Calculated properties

ordered CoSn0.5Si0.5 (space group Imm2, no. 44), (100) in-plane biaxial strain of -2% by PBE → near-Fermi-level density of states (DOS, window half-width ≈ 0.4 eV) 0.637 states/eV per atom, energy relative to the unstrained structure 11.44 meV/atom, average in-plane stress (tensile positive) -6.260 GPa
MoTaCSi (space group R3m, no. 160) by revTPSS (remark: doubtful: it includes the strain energy of another functional's geometry) → formation enthalpy -0.3 eV/atom
PbHgTe2 (space group P3m1, no. 156) by HSE06 → theoretical minimum direct band gap 0.997 eV
In2ScGaO6 (space group R3), -0.8% uniaxial strain along [11-20] by PET-OMat-S (machine-learned potential) → cell volume per atom 12 A^3/atom
ordered ZnS0.8Se0.2 (space group R3m, no. 160) by Stillinger-Weber (force field) → lowest zone-center optical phonon frequency (negative if imaginary) 46.75 cm^-1
ordered InSe0.75S0.25, free-standing 2D crystal, biaxial strain ε∥ = +2.4% by PBE → theoretical minimum direct band gap 1.160 eV
Co2NiAl6 (space group P-3m1), on the lattice of Co2NiSi6 by PBE → near-Fermi-level density of states (DOS, window half-width ≈ 0.2 eV) 0.504 states/eV per atom
Ga6PSb5 (space group Cm, no. 8) by PET-OMAD-S (machine-learned potential) → formation enthalpy -0.1 eV/atom
Mn2Co (space group Fmmm, no. 69) by PBEsol → lowest zone-center optical phonon frequency (negative if imaginary) -119.2 cm^-1
Eu3Al2Ge4O14 (space group P321) by PBE+U → total magnetic moment per atom 0.9 Bohr magnetons per atom
Ni2Cu3 (space group C2/m, no. 12), (100) in-plane biaxial strain of -0.75% by PBEsol → cell volume per atom 11 A^3/atom
TiO2 (space group Fd-3m), +3% biaxial strain in the (001) plane, other dimensions held by PBE (remark: without LO-TO splitting) → highest optical phonon frequency at Γ 885 cm^-1; vs experimental value: unstrained TiO2 (rutile, P42/mnm): highest zone-centre phonon = 826 cm⁻¹ (single crystal, B2g mode)